Simulation summary

InGaP2 (Cm, #8) | revPBE+D3(BJ) | heat of formation: -0.29 eV/atom
Hf4TeSe6S (P3m1, #156) | rev-vdW-DF2 | heat of formation: -1.37 eV/atom
ScAlN2 (C2/m, #12) | PBE (remark: doubtful: it includes the strain energy of another functional's geometry) | heat of formation: -1.52 eV/atom
Ta3Fe (Fm-3m, #225) | PET-OMat-S (machine-learned potential) | heat of formation: 0.02 eV/atom
CsRbPdBr6 (F-43m) | PET-OMAD-S+D3(BJ) (machine-learned potential) | heat of formation: -1.28 eV/atom
SnPtSe4 (C2/c, #15), two-dimensional (2D) nanosheet, 1L nanosheet | PBE+D3(BJ) | heat of formation: -0.28 eV/atom
MoSeTe (P-6m2, #187) | PBE (remark: doubtful: it includes the strain energy of another functional's geometry) | heat of formation: -0.39 eV/atom
MgHgSi2S6 (R3) | r2SCAN+D3(BJ) (remark: doubtful: it includes the strain energy of another functional's geometry) | heat of formation: -0.75 eV/atom
SrAgAs (P63/mmc) | r2SCAN | heat of formation: -0.93 eV/atom
SiGe (Cm, #8) | PW91 | heat of formation: 0.03 eV/atom
Y3BiO4Cl4, sheet | RPBE (remark: doubtful: it includes the strain energy of another functional's geometry) | heat of formation: -2.47 eV/atom
InGaSSe (R3m), sheet, 1 layer | r2SCAN (remark: doubtful: it includes the strain energy of another functional's geometry) | heat of formation: -0.68 eV/atom